Computed values

r2SCAN+rVV10 predicts that Pd7Se4 (space group P2_12_12) has a net spin moment of 0.00 μ_B/atom. Boltzmann equation in r2SCAN, with Zn's mass set to 24.3 predicts that Zn3V2O8 (space group Cmce) (temperature: 300, mass of: Zn, mass: 24.3) has an average lattice thermal conductivity at 300 K (BTE, r2SCAN) with the atomic mass of one element changed of 4.39 W/(m·K), a r2SCAN Boltzmann-transport lattice thermal conductivity κl along the best-conducting direction at 300 K after mass substitution on one element of 5.37 W/(m·K), a lattice thermal conductivity along the least conductive direction at 300 K (BTE, r2SCAN, one element's atomic mass modified) of 3.89 W/(m·K), a ratio of κph along the most conductive direction to that along the least conductive at 300 K with one element assigned a different mass (Boltzmann transport, r²SCAN meta-GGA) of 1.38, a direction-averaged κL at 300 K without isotope scattering (r2SCAN phonon BTE, modified atomic mass for one element) of 4.40 W/(m·K) and an average phonon linewidth-to-frequency ratio at 300 K from the r2SCAN Boltzmann transport equation with the mass of one element modified of 3.38 %. r2SCAN with independent particles and HSE06's gap, where absorption reaches 1 per μm gives gamma-MgH2 (space group Pbcn) (remark: by direct transitions alone, 0.75 eV above the indirect gap) an optical absorption edge taken at α = 1 μm⁻¹ of 5.47 eV. r2SCAN+rVV10 predicts that Cs2HgAsBr6 (space group Fm-3m) has a mean atomic volume of 33.8 Å^3/atom. HSE06+D3 predicts that GaSb3Te6 (space group R3m) has a ρ_calc of 6.87 g/cm^3 and a decomposition energy (negative if stable) of 40 meV per atom. hybrid DFT (HSE06) predicts that half-Heusler titanium nickel stannide has a BTE-calculated κ_latt in the direction of easiest heat flow at 300 K (DFT-HSE06) of 17.89 W/(m·K). DFT (r2SCAN) predicts that Sc3Se4 (space group Cmmm) has an electrical resistivity due to phonon scattering at 300 K in the direction of highest conductivity, calculated with r²SCAN of 26.78 micro-ohm cm. hybrid DFT (HSE06) gives silver orthovanadate (Ag3VO4) (space group C2/c) a computed bandgap of 2.05 eV. G0W0@r2SCAN predicts that CdCa2P2 (space group Cmc2_1) (start: r²SCAN, carriers: electrons) has a smallest principal electron effective mass (G₀W₀) of 0.19 m0, a maximum eigenvalue of the G0W0 electron effective mass tensor of 0.24 m0, an assured G0W0 electron DOS effective mass of 0.19 m0, a G0W0 Fermi surface complexity factor for electrons of 0.9 and an assured electron complexity factor (G0W0) of 0.9. DFT (r2SCAN) gives Cu2SrGeSe4 (space group Ama2) a high-frequency dielectric constant ε∞ (r2SCAN) of 8.29. G0W0@r2SCAN (with r2SCAN's spin-orbit coupling added) predicts that rhombohedral YOF (space group R-3m) has a computed minimum direct band gap (G0W0+SOC) of 7.62 eV and a computed offset of the smallest direct gap above the band gap in G0W0 with SOC of 0.00 eV. DFT (r2SCAN) gives Ni4H (space group Pm-3m) a formation energy from the elements of 0.04 eV per atom. DFT (r2SCAN) gives Hf4LuN5 (space group I4/m) a formation energy from the elements of -1.93 eV per atom. an index that was given by hand gives ZnY2S4 (space group Pnma) (gap: HSE06, wavelength: 365, pitch: 164, height: 292) (remark: with an index that was given by hand) an efficiency of one zone of a flat lens at a wavelength of 365 nm of 73.2 %, a 365 nm refractive index (RI) of the film of 2.80 and a film extinction coefficient at 365 nm of 0.03. DFT (r2SCAN) predicts that the (11-20) surface of SmMo6S8 (space group R-3) has an electron work function of 5.21 eV. DFT (r2SCAN) predicts that Ge5Te6 (space group C2/m) has a bulk modulus K of 35 GPa. DFT (r2SCAN) predicts that the (001) surface plane of MgCu2GeTe4 (space group I-42m) has a surface energy per unit area of 0.32 J m-2. mBJ predicts that CoBaO2 (space group P3_121) has a computed Tran–Blaha modified Becke–Johnson (TB-mBJ) electronic band gap of 3.11 eV. strained cells' levels (r2SCAN, without spin-orbit coupling) gives Cd3Te2Se (space group Cc) a CBM deformation potential E_def of 4.8 eV. hybrid DFT (HSE06) predicts that Bi2Ca2Sr2O (space group I4/mmm) has a computed minimum direct band gap of 1.48 eV, a ρ_calc of 5.69 g/cm^3 and a decomposition energy (negative if stable) of -49 meV per atom. hybrid DFT (HSE06) gives tripotassium orthovanadate (K3VO4) (space group P2_13) a computed bandgap of 5.74 eV. r2SCAN+rVV10 gives Tl2Sb3Te6 (space group R-3m) a Drude plasma frequency for E ∥ a of 2.43 eV, an intraband plasma frequency for b-axis polarisation of 2.43 eV, an intraband plasma frequency for c-axis polarisation of 2.02 eV and a free-carrier plasma frequency along the direction where it is highest of 2.43 eV. r2SCAN+rVV10 predicts that the (411) surface plane of cadmium diarsenide (CdAs2) (space group I4_122) has a surface energy per unit area of 0.70 J m-2. DFT (r2SCAN) gives iron diboride (FeB2) (space group Pnma) (temperature: 300, grain: 100) a largest principal value of the r2SCAN BTE lattice thermal conductivity tensor at 300 K of 56.98 W/(m·K), a κL (avg., isotopically pure, 300 K, r2SCAN-BTE) of 55.84 W/(m·K), a 4ph scattering rate Γ_4ph normalised by the total rate for heat-carrying modes at 300 K (BTE with r2SCAN force constants) of 2.3 %, a phonon mean-free-path at a normalised accumulated thermal conductivity of 0.5 at 300 K (Peierls–Boltzmann equation, r²SCAN) of 79.9 nm, an a-axis lattice thermal conductivity at 300 K (r2SCAN, phonon BTE) of 50.56 W/(m·K) and a lattice thermal conductivity along the b axis at 300 K (BTE, r2SCAN) of 56.98 W/(m·K). DFT (r2SCAN) predicts that InAu2Ag2 (space group C2/c) (wavelength: 248, thickness: 10) has a CIE 1976 colour parameter b* of 11, a C* of 11, a solar-weighted absorptance of a planar surface of 19 %, a light transmittance τv of a layer of thickness 10 nm under daylight illumination of 38 %, a width of the spectral range with hyperbolic behavior of 0.00 eV and a polarization contrast in reflectance at 248 nm of 3 points. HSE06+D3 predicts that Ca2TeCl2 (space group R-3m) has a net spin moment of 0.00 μ_B/atom. r2SCAN+rVV10 gives the (110) surface plane of Pd5Te (space group C2/m) a surface energy per unit area of 1.41 J m-2. r2SCAN+rVV10 gives In5Te6 (space group R-3m) a modulus of elasticity in shear of 15 GPa and a Young's modulus (Y) of 40 GPa. DFT (r2SCAN) predicts that YBe2B5O11 (space group Pna2_1) has a ρ_calc of 3.03 g/cm^3, a decomposition energy (negative if stable) of -5 meV per atom and a cohesive energy of the solid of 6.78 eV per atom. r2SCAN+rVV10 predicts that SiAsS (space group P-1) has a mean atomic volume of 23.2 Å^3/atom. DFT (r2SCAN) predicts that Sc3GeS2 (space group P-3m1) has a mean atomic volume of 18.9 Å^3/atom. DFT (PBEsol) predicts that GaRuHf (space group P-62m) has a bulk modulus K of 193 GPa.